With ωB97X-D3(BJ), we obtain for the vapor-phase ligand metathesis of Si(CH3)4 with AlCl3 giving SiCl(CH3)3 and Al(CH3)Cl2 a reaction entropy at 298 K and 1 bar of 31.0 J/(mol K) and a zero-point contribution to the reaction enthalpy of -2.2 kJ/mol. With r²SCAN, we obtain for a Ga atom (bonded to 5 O; 3.55 Å from the defect) at an O vacancy holding one H (charge +1; as H on metal; the missing O was bonded to 1 In, 1 Ga and 2 Zn; nearest metals Ga at 2.0 Å, Zn at 2.2 Å, Zn at 2.4 Å, In at 3.0 Å and Ga at 3.1 Å) in amorphous InGaZnO4 (remark: not checked against measurements; a learned potential made the glass; without the cell's charged background, about 0.2 eV higher per unit of positive charge; with the core hole its sign may differ) an initial-state Ga 1s binding-energy shift (relative to its element's mean in the defect-free film) of 0.06 eV and an initial-state Ga 1s binding-energy shift (relative to the same atom without the defect) of -0.05 eV. With PBEsol on HSE06 geometries, we obtain for a Si dopant on a Hf site in monoclinic HfO2 (charge -1, spin 1/2, about C1 symmetry, nucleus: O with 3 Hf at 2.07 to 2.13 Å, 2.76 Å from the atom with the most spin) an isotropic ¹⁷O hyperfine coupling a of -42.5 MHz, an axial ¹⁷O hyperfine coupling b (A∥ = a + 2b) of -4.52 MHz, a quadrupole coupling eQVzz/h of ¹⁷O of 0.71 MHz and a net spin on the atom (in its Voronoi cell) of 0.052 electrons. With HSE06 on r2SCAN geometries, we obtain for an O atom (bonded to 1 In and 3 Zn; 2.87 Å from the defect) at interstitial H (charge -1; as a hydroxyl; nearest metals Zn at 2.0 Å, Zn at 2.2 Å, Zn at 2.6 Å, In at 2.6 Å and Zn at 2.7 Å) in amorphous ternary oxide containing indium and zinc in a mole ratio of 1 to 3 (remark: such values missed their lab check; a learned potential made the glass; it may ionize in a larger cell; metals trap two of the electrons, and in HSE06 such forms are almost never as stable as charge +1) a quadrupole coupling C_Q of ¹⁷O of 3.30 MHz. Calculations on B2H6 adsorbed on methylated amorphous SiO2 (a model of SiOCH), with 2.8 Si-CH3 and 1.4 OH per nm² (1.45 nm² cell) with r2SCAN+rVV10 (remark: not checked against measurements; one patch of a glass that a learned potential made; the slab may have a lower form) yield a molecular adsorption energy (negative if bound) of -0.39 eV. With r2SCAN+rVV10, we obtain for the reaction SiH2I2 → SiHI2* + H* on clean Cu(111) surface (cell footprint 0.88 nm²) a Bader charge of the reacting Cu atom at the transition state of -0.06 e, a Bader charge of the reacting Si atom at the transition state of 1.57 e and a Bader charge of the reacting H atom at the transition state of -0.31 e. Calculations on CNH* decomposition to NH* and C* over Si/Ti-terminated TiSi2(131) (C54 phase, a < b < c) with rev-vdW-DF2 (remark: not checked against measurements; the surface itself rearranges) yield a reaction energy (each species adsorbed separately) of -0.73 eV. Calculations on the band of the Si-H stretch of SiH3 bonded to Si (one mode per cell) at the reacting site after the step Si2H6(g) → Si2H5* + H* (at an adatom and the nearest rest atom (bare Si and bare Si)) on clean Si(111)-2×2 with adatoms (cell covering 1.5 square nanometres) with r2SCAN+rVV10 (remark: the product may have lower forms) yield a harmonic wavenumber of 2204 cm-1, an anharmonic wavenumber (Morse estimate) of 2125 cm-1 and a harmonic wavenumber with D in place of H of 1591 cm-1. With r2SCAN+rVV10, we obtain for the etch step (*C)3SiH + HF(g) + H2O(g) → (*C)3SiF + H2(g) + H2O(g) (HF replacing H, with H2O as the proton's relay) on 4H-SiC(0001) surface with each topmost Si atom terminated by one H atom (computational cell spanning 0.98 nm² in the surface plane) (remark: on the hexagonally stacked one of this polytype's two terraces) a Si-F distance at the transition state (a bond that the reaction forms) of 1.84 Å, a O-H distance at the transition state (a bond that the reaction forms) of 1.09 Å, a H-H distance at the transition state (a bond that the reaction forms) of 1.45 Å, a F-H distance at the transition state (a bond that the reaction breaks) of 1.30 Å, a O-H distance at the transition state (a bond that the reaction breaks) of 1.03 Å and a Si-H distance at the transition state (a bond that the reaction breaks) of 1.61 Å. With harmonic transition-state theory on optB88-vdW//rev-vdW-DF2, we obtain for the reaction Ta(N(CH3)2)4N* → Ta(N(CH3)2)4* + N* on N-terminated ε-TaN(10-11) (remark: the same calculation in rev-vdW-DF2 missed its lab check on barriers; the saddle has no imaginary mode on a rigid slab; the barrier may be too low, as DFT didn't follow the whole path) a log10 of the forward rate constant in s⁻¹ (200 °C) of -1.5, a log10 of the forward rate constant in s⁻¹ (300 °C) of 1.1, a log10 of the forward rate constant in s⁻¹ (400 °C) of 2.8 and a log10 of the backward rate constant in s⁻¹ (300 °C, per site at unit coverages) of 5.6. With harmonic transition-state theory on rev-vdW-DF2, we obtain for the reaction O2* → 2 O* on Ru(0001) precovered with 1.9 acac per nm² (1.59 nm² cell, acac: acetylacetonate) (remark: this method missed its lab check on clean surfaces' barriers; any barrier to entering the layer is left out; no saddle, as the path falls straight to the products) a log10 of the reaction probability per collision from the gas (300 °C, if the layer doesn't block it) of 0.0. Calculations on an isolated 1.42 nm thick (111) slab of Ag [Fm-3m, cubic] (6-atomic-layer film with current flowing along [1-21] at 300 K) with PBEsol on rescaled r2SCAN geometries (remark: not checked against measurements) yield a ballistic conductance per width of 15.6 G₀/nm, a ballistic conductance per cross-sectional area of 0.862 ×10¹⁵ S/m², a ratio to the bulk's ballistic conductance per area of 0.973 and a ratio to the bulk's conductivity (at the same constant relaxation time) of 0.949. Calculations on a stack of two antiparallel SnS2 monolayers slipping from the AbC AcB to the AbC BaC stacking sequence (under -2% biaxial strain, stacking listed bottom to top, anions in uppercase) with HSE06-D3(BJ) on r2SCAN+rVV10 geometries (remark: not checked against measurements) yield a change in the electrostatic potential step (vacuum above minus below) of -2.9 mV and a switchable 2D polarization (half the magnitude of the change in the vertical dipole per area) of 0.013 pC/m. With B2GP-PLYP-D3(BJ)//ωB97X-D3(BJ), we obtain for gaseous NCl2Br (name: bromodichloroamine) (remark: not checked against measurements) an adiabatic ionization energy of 9.34 eV, a vertical electron affinity of 1.31 eV, an adiabatic electron affinity (the anion is much stretched) of 2.50 eV and an anion vertical detachment energy (the anion is much stretched) of 3.38 eV. Calculations on the aqueous equilibrium [VOF3(OH)(H2O)]⁻ ⇌ [VO2F3]²⁻ + H2O + H⁺ with ωB97M-V/SMD//B3LYP-D4 with no outer waters and a literature proton hydration energy (remark: this method missed its lab check; the method's mean absolute error on like measurements is 4.1 log units) yield a pKa at 25 °C of 4.0 and a standard Gibbs energy of reaction at 25 °C of 22.7 kJ/mol. With scalar-relativistic r2SCAN, we obtain for an isolated neutral H–Zr atom pair (lowest state found, head-on (180° c.m. scattering), c.m. energies) (remark: not checked against measurements; r2SCAN's free Zr atom has a configuration that isn't the lowest in CCSD(T)) a distance of closest approach (at 1 eV) of 1.254 Å, a distance of closest approach (at 3 eV) of 1.160 Å, a distance of closest approach (at 10 eV) of 0.971 Å, a distance of closest approach (at 30 eV) of 0.752 Å and a distance of closest approach (at 100 eV) of 0.520 Å. Calculations on the (31-41) twin boundary in WC-type WC with r2SCAN + Landauer transport (remark: this method missed its lab check on pure metals' clean boundaries) yield a specific resistance of 7.92 fΩ m², a mean electron reflection probability of 68.3 % and a Landauer conductance per area of 0.08623 ×10¹⁵ S/m². With HSE06, we obtain for a Si dangling bond (backed by three Si, a centre of the Pb family) with added H near the interface of SiO2 on Si0.75Ge0.25(110) coherently strained to Si (0.8 angstroms inside the Si0.75Ge0.25 from interface 2) (remark: one site in one model; shallow levels aren't counted; a lower structure may be missing) a stable charge across the gap of Si0.75Ge0.25 of 0.00 e. Calculations on an O atom (bonded to 3 W of the surface; one of 3 alike) of reacted O3 (split into 3 × O (on W)) on bare W(110) (coverage 0.88 per nm²) with r2SCAN+rVV10 (remark: other products may be lower) yield a shortest bond length O-W (to the surface) of 2.03 Å, a longest bond length O-W (to the surface) of 2.07 Å and a height above the adsorbate-free surface's top heavy atom of 1.2 Å. With r2SCAN with HSE06 band edges, we obtain for a P dopant on a N site in wurtzite AlN (remark: an unsure finite-size correction; the host's gap may be too narrow) a transition level above valence band (+3/+1) of 0.46 eV and a transition level below conduction band (+3/+1) of 5.14 eV. With RPBE//rev-vdW-DF2, we obtain for the reaction CH3CH2CH2CH3* → CH3CH2CH2CH2* + H* on Rh(211) an energy of the transition state relative to the gas-phase reactant of 1.07 eV. With DLPNO-CCSD(T)/CBS//B3LYP-D4 plus ωB97M-V/SMD solvation, we obtain for the aqueous cleavage of the Si-Si bond of SiH2(OH)-SiH2BH3⁻ (a cluster model of boron-doped silicon) by OH⁻ (1 M etchant, 3 more waters treated explicitly, associative channel) (remark: this method missed its lab check; continuum solvation is poor at so high a charge) a Gibbs energy of the product complex relative to the separated reactants (25 °C) of -107.9 kJ/mol. Calculations on perovskite SrTiO3 with 1 Zn for Ti and 2 Nb for Ti in 4 formula units (lowest arrangement found, stress-free, space group P1, pseudocubic axes a ≤ b ≤ c, single domain at 0 K and fixed strain) with LDA (remark: the same calculation in r2SCAN+rVV10 missed its lab check; a very soft mode makes the permittivity uncertain along one axis; the cell is polar, so this may be a frozen ferroelectric's response; omits the quantum motion that keeps real SrTiO3 non-polar) yield a mean static permittivity of 191, a static permittivity along a of 298, a static permittivity along b of 100 and a static permittivity along c of 174. Calculations on hydroxylated monoclinic ZrO2(-111) (4.5 bridging OH per nm²) with adsorbed WCl6 (adsorbed without dissociation, 0.75/nm²) with rev-vdW-DF2//r2SCAN+rVV10 (remark: not checked against measurements; at best metastable, as a reacted form is lower in r2SCAN+rVV10; a bond of the surface opens) yield an adsorption energy (negative if bound) of -1.21 eV. Calculations on *SiBr3CH3 → *SiBr3 + *CH3 on the Si-terminated (112) facet of tetragonal-phase MoSi2 with rev-vdW-DF2 (remark: this method missed its lab check) yield an activation barrier from the adsorbed reactant of 1.54 eV and an energy of the transition state relative to the gas-phase reactant of 1.00 eV. With r2SCAN+rVV10, we obtain for AlMe2Cl adsorbed on bare rutile SnO2(110) (adsorbed without dissociation, 0.78/nm²) (remark: at best metastable, as a reacted form is lower in r2SCAN+rVV10) a shortest bond from adsorbate Cl to surface Sn of 2.48 Å, a shortest bond from adsorbate Al to surface O of 1.82 Å and a largest change in Al-Cl bond length on adsorption of 0.317 Å. With B3LYP-D4/C-PCM with 12 explicit outer waters, we obtain for [TaOF4(OH)]²⁻(aq) (singlet state, octahedral geometry) a mean bond length from Ta to F of 2.019 Å, a mean bond length from Ta to oxo of 1.800 Å, a mean bond length from Ta to hydroxide of 1.974 Å, a number of hydrogen bonds donated to the outer waters of 1 and a number of hydrogen bonds accepted from the outer waters of 9. Calculations on the gas-phase reaction Si(CH3)3(N(CH3)2) → Si(CH2)(CH3)(N(CH3)2) + CH4 with transition-state theory on CCSD(T)//PBE0-D3(BJ) with Lindemann falloff (remark: the same calculation in ωB97M-V missed its lab check on main-group rates) yield a log10 of the rate constant in s⁻¹ (300 °C, in 100 Pa of N2) of -18.7. Calculations on the reaction BH3(g) → BH2* + H* (dissociative adsorption; BH2 goes to the Ge atom and H to the Si atom) at two bonded surface atoms (bare Si and bare Ge) on Si(110) surface with all other surface sites capped by H (cell cross-section 1.25 nm² parallel to the surface) with r2SCAN+rVV10 yield a B-Ge distance at the transition state (a bond that the reaction forms) of 2.05 Å, a H-Si distance at the transition state (a bond that the reaction forms) of 1.54 Å, a B-H distance at the transition state (a bond that the reaction breaks) of 1.80 Å and a lower bound on the transition state's imaginary frequency of 386 cm-1. Calculations on a Cl interstitial in tungstenite (WS2) [P63/mmc, hexagonal] (best-case growth conditions for incorporation, μ_Cl = -1.2 eV with the elemental standard state as zero) with r2SCAN+rVV10 with HSE06 band edges (remark: a lower state may be missing; not converged with the cell's size; not checked against measurements) yield a formation energy with Fermi level at valence band top (charge +1) of 3.71 eV, a formation energy with Fermi level at valence band top (charge -1) of 4.52 eV and a formation energy with Fermi level in mid gap of 3.73 eV. With r2SCAN + Boltzmann transport with a constant mean free path, we obtain for Lu3Ni2Ge3 [Cmcm, orthorhombic] (structure optimized with r2SCAN, axes chosen so that c > b > a) (remark: not checked against measurements) a transverse orbital magnetoresistance Δρ/ρ (averaged over three axes, with field times mean free path at 100 T nm) of 1.2 %, a transverse orbital magnetoresistance Δρ/ρ (averaged over three axes, with field times mean free path at 1000 T nm) of 31 %, a longitudinal orbital magnetoresistance Δρ/ρ (averaged over three axes, with field times mean free path at 100 T nm) of 0.35 % and a longitudinal orbital magnetoresistance Δρ/ρ (averaged over three axes, with field times mean free path at 1000 T nm) of 6.3 %. With r2SCAN+rVV10, we obtain for P21/c ZrO2 with 3.12% of the cations replaced by Ce (0 GPa, Zr31CeO64 quasirandom supercell, single configuration) a mean Bader charge of Ce of 2.41 e, a mean Bader charge of Zr of 2.68 e and a mean Bader charge of O of -1.34 e.